Crystal & Symmetry & Case & Theory & Volume [Å³/atom] \\
\hline
monoclinic ScInSiGeO7 & C2 & C2 ordering, 0% unlike pairs & SevenNet-l3i5 (machine-learned potential) & 13 \\